Simulation summary

Task: estimate the r²SCAN result for orthorhombic HfNb2Ru5B2 [Cmmm].
Answer: mean atoms-in-molecules (AIM) charge on Hf 1.74 e, mean atoms-in-molecules (AIM) charge on Nb 1.31 e, mean atoms-in-molecules (AIM) charge on Ru -0.75 e and mean atoms-in-molecules (AIM) charge on B -0.32 e

Task: estimate the r²SCAN+rVV10 result for triclinic Ba2YGaS5 [P-1].
Answer: mean atoms-in-molecules (AIM) charge on Ba 1.50 e, mean atoms-in-molecules (AIM) charge on Y 2.03 e, mean atoms-in-molecules (AIM) charge on Ga 1.25 e and mean atoms-in-molecules (AIM) charge on S -1.26 e

Task: estimate the r²SCAN+U+rVV10 result for trigonal Tl6MnI8 [P-31m].
Answer: mean atoms-in-molecules (AIM) charge on Tl 0.60 e, mean atoms-in-molecules (AIM) charge on Mn 1.22 e and mean atoms-in-molecules (AIM) charge on I -0.60 e

Task: estimate the r²SCAN+U result for monoclinic Mn3SnO8 [P2].
Answer: mean atoms-in-molecules (AIM) charge on Mn 2.05 e, mean atoms-in-molecules (AIM) charge on Sn 2.63 e and mean atoms-in-molecules (AIM) charge on O -1.10 e

Q: What does r²SCAN+U give for SrZnNpO5 [C2/c]?
A: The mean atoms-in-molecules (AIM) charge on Sr is 1.67 e, the mean atoms-in-molecules (AIM) charge on Zn is 1.34 e, the mean atoms-in-molecules (AIM) charge on Np is 2.84 e and the mean atoms-in-molecules (AIM) charge on O is -1.17 e.

Task: estimate the r²SCAN result for α-Ti2Se.
Answer: mean atoms-in-molecules (AIM) charge on Ti 0.81 e and mean atoms-in-molecules (AIM) charge on Se -1.62 e

Task: estimate the r²SCAN result for hexagonal HfPtGa [P-62c].
Answer: mean atoms-in-molecules (AIM) charge on Hf 1.82 e, mean atoms-in-molecules (AIM) charge on Pt -1.94 e and mean atoms-in-molecules (AIM) charge on Ga 0.12 e

Q: What does r²SCAN give for orthorhombic YMg6Cu6 [Immm]?
A: The mean atoms-in-molecules (AIM) charge on Y is 1.42 e, the mean atoms-in-molecules (AIM) charge on Mg is 1.39 e and the mean atoms-in-molecules (AIM) charge on Cu is -1.62 e.

Task: estimate the r²SCAN result for hexagonal Mg2Ag [P-62m].
Answer: mean atoms-in-molecules (AIM) charge on Mg 1.40 e and mean atoms-in-molecules (AIM) charge on Ag -2.81 e

Q: What does r²SCAN give for CsHg [P-1]?
A: The mean atoms-in-molecules (AIM) charge on Cs is 0.63 e and the mean atoms-in-molecules (AIM) charge on Hg is -0.63 e.

Q: What does r²SCAN+rVV10 give for monoclinic KLaGeS4 [P2_1]?
A: The mean atoms-in-molecules (AIM) charge on K is 0.85 e, the mean atoms-in-molecules (AIM) charge on La is 1.95 e, the mean atoms-in-molecules (AIM) charge on Ge is 1.40 e and the mean atoms-in-molecules (AIM) charge on S is -1.05 e.

Q: What does r²SCAN give for tetragonal Ca6MgIn [I4/mmm]?
A: The mean atoms-in-molecules (AIM) charge on Ca is 0.70 e, the mean atoms-in-molecules (AIM) charge on Mg is -1.66 e and the mean atoms-in-molecules (AIM) charge on In is -2.57 e.

Task: estimate the r²SCAN+rVV10 result for I-copper tungsten selenide.
Answer: mean atoms-in-molecules (AIM) charge on Cu 0.38 e, mean atoms-in-molecules (AIM) charge on W 1.34 e and mean atoms-in-molecules (AIM) charge on Se -0.52 e

Task: estimate the r²SCAN result for tetragonal lanthanum(III) molybdate [P-42_1m].
Answer: mean atoms-in-molecules (AIM) charge on La 2.32 e, mean atoms-in-molecules (AIM) charge on Mo 2.74 e and mean atoms-in-molecules (AIM) charge on O -1.07 e

Q: What does r²SCAN give for tetragonal BaPdIn2Sn [I4mm]?
A: The mean atoms-in-molecules (AIM) charge on Ba is 1.26 e, the mean atoms-in-molecules (AIM) charge on Pd is -0.93 e, the mean atoms-in-molecules (AIM) charge on In is 0.13 e and the mean atoms-in-molecules (AIM) charge on Sn is -0.58 e.

Task: estimate the r²SCAN result for CoCu2Al8 [C2/m].
Answer: mean atoms-in-molecules (AIM) charge on Co -4.28 e, mean atoms-in-molecules (AIM) charge on Cu -2.15 e and mean atoms-in-molecules (AIM) charge on Al 1.07 e

Q: What does r²SCAN give for Cu5In [P-62m]?
A: The mean atoms-in-molecules (AIM) charge on Cu is -0.08 e and the mean atoms-in-molecules (AIM) charge on In is 0.39 e.

Task: estimate the r²SCAN+rVV10 result for monoclinic Sr4Sb2O [P2_1/m].
Answer: mean atoms-in-molecules (AIM) charge on Sr 1.40 e, mean atoms-in-molecules (AIM) charge on Sb -2.06 e and mean atoms-in-molecules (AIM) charge on O -1.49 e

Task: estimate the r²SCAN result for orthorhombic K3AuGe4 [Pmmn].
Answer: mean atoms-in-molecules (AIM) charge on K 0.79 e, mean atoms-in-molecules (AIM) charge on Au -0.78 e and mean atoms-in-molecules (AIM) charge on Ge -0.39 e

Task: estimate the r²SCAN result for tetragonal Y2CoPt3Ge4 [P-4m2].
Answer: mean atoms-in-molecules (AIM) charge on Y 1.82 e, mean atoms-in-molecules (AIM) charge on Co -0.07 e, mean atoms-in-molecules (AIM) charge on Pt -1.39 e and mean atoms-in-molecules (AIM) charge on Ge 0.15 e

Q: What does r²SCAN give for tetragonal Rh2InGa2 [P4/mbm]?
A: The mean atoms-in-molecules (AIM) charge on Rh is -0.76 e, the mean atoms-in-molecules (AIM) charge on In is 0.54 e and the mean atoms-in-molecules (AIM) charge on Ga is 0.50 e.

Q: What does r²SCAN give for Ta2P [Pnnm]?
A: The mean atoms-in-molecules (AIM) charge on Ta is 0.82 e and the mean atoms-in-molecules (AIM) charge on P is -1.63 e.

Task: estimate the r²SCAN+U result for hexagonal Na5Np3O12 [P-62m].
Answer: mean atoms-in-molecules (AIM) charge on Na 0.89 e, mean atoms-in-molecules (AIM) charge on Np 2.83 e and mean atoms-in-molecules (AIM) charge on O -1.08 e

Task: estimate the r²SCAN result for tetragonal SrMgPd2Al [I-4m2].
Answer: mean atoms-in-molecules (AIM) charge on Sr 1.38 e, mean atoms-in-molecules (AIM) charge on Mg 1.51 e, mean atoms-in-molecules (AIM) charge on Pd -2.04 e and mean atoms-in-molecules (AIM) charge on Al 1.19 e

Q: What does r²SCAN give for orthorhombic Sr3Cu11 [Immm]?
A: The mean atoms-in-molecules (AIM) charge on Sr is 1.34 e and the mean atoms-in-molecules (AIM) charge on Cu is -0.37 e.

Q: What does r²SCAN+rVV10 give for rhombohedral Sr2AsI [R-3m]?
A: The mean atoms-in-molecules (AIM) charge on Sr is 1.44 e, the mean atoms-in-molecules (AIM) charge on As is -2.03 e and the mean atoms-in-molecules (AIM) charge on I is -0.86 e.

Q: What does r²SCAN give for CrGa2Sb2 [Ibam]?
A: The mean atoms-in-molecules (AIM) charge on Cr is 0.56 e, the mean atoms-in-molecules (AIM) charge on Ga is 0.14 e and the mean atoms-in-molecules (AIM) charge on Sb is -0.42 e.

Task: estimate the r²SCAN+rVV10 result for monoclinic K3BiBr6 [P2_1/c].
Answer: mean atoms-in-molecules (AIM) charge on K 0.85 e, mean atoms-in-molecules (AIM) charge on Bi 1.55 e and mean atoms-in-molecules (AIM) charge on Br -0.68 e

Task: estimate the r²SCAN result for monoclinic CuAuS4 [P2_1/m].
Answer: mean atoms-in-molecules (AIM) charge on Cu 0.57 e, mean atoms-in-molecules (AIM) charge on Au 0.40 e and mean atoms-in-molecules (AIM) charge on S -0.24 e

Q: What does r²SCAN give for monoclinic Li3Sr3La5O12 [Pm]?
A: The mean atoms-in-molecules (AIM) charge on Li is 0.87 e, the mean atoms-in-molecules (AIM) charge on Sr is 1.56 e, the mean atoms-in-molecules (AIM) charge on La is 2.05 e and the mean atoms-in-molecules (AIM) charge on O is -1.46 e.

Q: What does r²SCAN give for hexagonal PdCrS2 [P6_3/mmc]?
A: The mean atoms-in-molecules (AIM) charge on Pd is 0.16 e, the mean atoms-in-molecules (AIM) charge on Cr is 1.28 e and the mean atoms-in-molecules (AIM) charge on S is -0.72 e.

Task: estimate the r²SCAN+rVV10 result for rock-salt tin monotelluride [Fm-3m].
Answer: mean atoms-in-molecules (AIM) charge on Sn 0.69 e and mean atoms-in-molecules (AIM) charge on Te -0.69 e